Calculated properties

- InGaZnO$_{4}$ in a low-density amorphous state at 5.24 g/cm³, O atom (neighbours Ga at 1.91 Å (which has 4 O), Zn at 1.95 Å (4 O), In at 2.17 Å (5 O)), quenched structure 1, no defects, broadening of 1 eV, energy axis shifted so the ZnO peak matches experiment: r2SCAN with a full core hole (remark: not checked against measurements; a learned potential made the glass) peak cross-section of the O K-edge absorption (1st of 3 peaks) 1.13 Mb, peak cross-section of the O K-edge absorption (2nd of 3 peaks) 0.68 Mb, peak cross-section of the O K-edge absorption (3rd of 3 peaks) 0.57 Mb
- amorphous mixed oxide of indium, gallium and zinc in the atomic proportions 5:1:6, O atom (neighbours Zn at 1.93 Å (which has 4 O), Zn at 1.94 Å (5 O), Zn at 1.94 Å (4 O), Zn at 2.10 Å (5 O)), quenched structure 1, no defects, broadening of 1 eV, energy axis shifted so the ZnO peak matches experiment: r2SCAN with half a core hole (remark: not checked against measurements; a learned potential made the glass) peak cross-section of the O K-edge absorption (1st of 3 peaks) 1.22 Mb, peak cross-section of the O K-edge absorption (2nd of 3 peaks) 1.37 Mb, peak cross-section of the O K-edge absorption (3rd of 3 peaks) 0.62 Mb
- amorphous mixed oxide of indium, gallium and zinc in the atomic proportions 2:1:1, O atom (neighbours Ga at 1.88 Å (which has 4 O), Ga at 2.02 Å (5 O), In at 2.15 Å (6 O), In at 2.40 Å (6 O); 2.6 Å from the defect) at an O vacancy (charge +2; the missing O was bonded to 2 Ga and 1 Zn; nearest metals Zn at 2.0 Å, Ga at 2.2 Å, Ga at 2.3 Å, Ga at 2.5 Å and Ga at 3.3 Å), broadened by 1 eV, energy scale aligned to the experimental peak of ZnO: r2SCAN with half a core hole (remark: not checked against measurements; a learned potential made the glass) peak cross-section of the O K-edge absorption (1st of 3 peaks) 1.08 Mb, peak cross-section of the O K-edge absorption (2nd of 3 peaks) 0.99 Mb, peak cross-section of the O K-edge absorption (3rd of 3 peaks) 0.49 Mb
- In$_{2}$O$_{3}$ in the amorphous state, O atom (neighbours In at 2.10 Å (which has 6 O), In at 2.19 Å (6 O), In at 2.19 Å (6 O)), quenched structure 4, no defects, broadening of 1 eV, energy axis shifted so the ZnO peak matches experiment: r2SCAN with a full core hole (remark: not checked against measurements; a learned potential made the glass) peak cross-section of the O K-edge absorption (1st of 5 peaks) 0.98 Mb, peak cross-section of the O K-edge absorption (2nd of 5 peaks) 0.65 Mb, peak cross-section of the O K-edge absorption (3rd of 5 peaks) 0.85 Mb, peak cross-section of the O K-edge absorption (4th of 5 peaks) 0.37 Mb, peak cross-section of the O K-edge absorption (5th of 5 peaks) 0.44 Mb